Computed values

Compound, System, Method, Remark, Result
"Si3N4 (amorphous, 4.3 F and 4.3 NH per nm² of surface)", "reaction N-H* + RuO4 → N-RuO3(OH)*, 1.16 nm² cell", HSE06-D3(BJ)//r²SCAN+rVV10, r2SCAN+rVV10 missed its lab check on barriers; a lower path may exist; its edge-sharing tetrahedra may be unusually reactive; one patch of a glass that a learned potential made; the slab has a lower form, activation energy Ea referenced to the adsorbed state 2.08 eV; ΔE‡ relative to the separated reactants 1.46 eV
"H-covered Si(001)-2×1, strained by +1.5% in its plane", "reaction PH3(g) + H* → PH2* + H2(g) (exchange with a surface group; the two bonds swap partners) at a surface Si atom, 2.44 nm² cell", HSE06-D3(BJ)//r²SCAN+rVV10, not checked against measurements, "Ea (relative to the adsorbed state) 2.19 eV; ΔETS with reactants at infinite separation as reference 1.85 eV; Eb,rev referenced to the adsorbed products 2.25 eV; overall activation energy, largest rise from any state to a later one, with desorption included 2.19 eV"
"a-SiO2 surface terminated by OH (4.1 nm⁻²), with Ru(PhEt)(Et-chd) anchored through Ru to the O of a surface O-H group whose H has moved to the Et-chd ligand", "reaction Ru(PhEt)(Et-chd·H)* + H2 → RuH(PhEt)* + Et-chd·H2, 1.45 nm² cell", r²SCAN+rVV10, not checked against measurements; a higher saddle may lie on the way; a lower path may exist; one patch of a glass that a learned potential made; the precursor's own reaction is doubtful; the slab has a lower form, activation energy Ea referenced to the adsorbed state 0.72 eV; ΔE‡ relative to the separated reactants 0.65 eV
amorphous InGaZnO4 with a surface OH concentration of 6.9 per nm², "reaction O-TiCl3* + H2O → O-TiCl2(OH)* + HCl (co-reactant's ligand exchange; following O-H* + TiCl4 → O-TiCl3* + HCl; the grafted Ti is bonded to one O and one OH of the surface), 1.16 nm² cell", RPBE//r²SCAN+rVV10, r2SCAN+rVV10 missed its lab check on barriers; one patch of a glass that a learned potential made, "Ea (relative to the adsorbed state) 0.29 eV; ΔETS with reactants at infinite separation as reference 0.30 eV; Eb,rev referenced to the adsorbed products 0.14 eV; overall activation energy, largest rise from any state to a later one, with desorption included 0.55 eV"
otherwise hydrogen-covered Si0.25Ge0.75(001)-(2×1) surface, "reaction Ge2H6(g) → GeH3* + GeH3* (dissociative adsorption) at the two atoms of one dimer (bare Si and bare Si), 2.51 nm² cell", RPBE//r²SCAN+rVV10, r2SCAN+rVV10 missed its lab check on barriers; a lower path may exist; one random arrangement of the alloy, "Ea (relative to the adsorbed state) 0.48 eV; ΔETS with reactants at infinite separation as reference 0.69 eV; ΔE‡_overall, largest rise from any state to a subsequent one 0.69 eV"
Ge(110) with H termination away from the reaction site, "reaction SiH4(g) → SiH3* + H* (dissociative adsorption) at two bonded surface atoms (bare Ge and bare Ge), 1.36 nm² cell", RPBE//r²SCAN+rVV10, r2SCAN+rVV10 missed its lab check on barriers, "Ea (relative to the adsorbed state) 0.85 eV; ΔETS with reactants at infinite separation as reference 1.03 eV; ΔE‡_rev 1.80 eV; ΔE‡_overall, largest rise from any state to a subsequent one 1.03 eV"
bare tungsten(110), "reaction Ru(dmbd)(CO)3 → Ru(dmbd)(CO)2* + CO* (Ru(dmbd)(CO)3 = tricarbonyl(2,3-dimethylbutadiene)ruthenium), 1.13 nm² cell", RPBE//r²SCAN+rVV10, r2SCAN+rVV10 missed its lab check on barriers, activation energy Ea referenced to the adsorbed state 0.46 eV; ΔE‡ relative to the separated reactants -1.97 eV
OH-terminated amorphous Al2O3 (7.2 OH nm⁻²), "reaction MeSH → SMe* + H* (by S-H scission; MeSH = methanethiol), 1.11 nm² cell", optB88-vdW//r²SCAN+rVV10, r2SCAN+rVV10 missed its lab check on barriers; one patch of a glass that a learned potential made; the slab has a lower form, activation energy Ea referenced to the adsorbed state 0.84 eV; ΔE‡ relative to the separated reactants 0.01 eV
"hydroxylated anatase TiO2(001), with 4.7 terminal OH per nm²", "etch step HBr(g) → Br (on 1 Ti) + H (on 1 O) (HBr splitting its H-Br bond, starting over Ti and O), 1.28 nm² cell", HSE06-D3(BJ)//r²SCAN+rVV10, not checked against measurements, "activation energy Ea, referenced to the adsorbed state 0.18 eV; saddle-point energy relative to the separated reactants -0.17 eV; activation barrier in the reverse direction 0.42 eV; max_(i<j) (Ej − Ei) along the reaction path 0.18 eV"
OH-terminated amorphous HfO2 (6.7 OH nm⁻²), "reaction C6H11O* + H2O → C6H12O + OH* at a full inhibitor layer of 3-hexyne (bound by hexyne + H* → C6H11*; 2.5 per nm²), 1.19 nm² cell", optB88-vdW//r²SCAN+rVV10, r2SCAN+rVV10 missed its lab check on layers' densities and losses; one patch of a glass that a learned potential made, activation energy Ea referenced to the adsorbed state 0.87 eV; ΔE‡ relative to the separated reactants -0.10 eV; energy of the adsorbed products relative to the separated reactants -0.18 eV; E(separated products) − E(separated reactants) 0.66 eV; reaction energy for desorption of the gaseous product 0.84 eV
Ru(0001) at a terrace loading of 8.9 F/nm², "etch step *RuOF2 + *F → RuOF3(g) (the Ru is an adatom, and takes F from the terrace), 1.01 nm² cell", r²SCAN+rVV10, not checked against measurements, barrier height 0.31 eV; reverse barrier height referenced to the adsorbed products 0.86 eV
hydroxylated monoclinic ZrO2 (-111) surface with a bridging OH density of 4.5 nm⁻², "reaction C4H9S* → C4H8 + S* + H* at a full inhibitor layer of butanethiol (bound by BuSH + OH* → C4H9S* + H2O; 3.0 per nm²), 1.33 nm² cell", r²SCAN+rVV10, this method missed its lab check on layers' densities and losses, barrier height 2.29 eV; reaction energy with products adsorbed 1.72 eV; reaction energy to the separated products 2.32 eV; reaction energy for desorption of the gaseous product 0.60 eV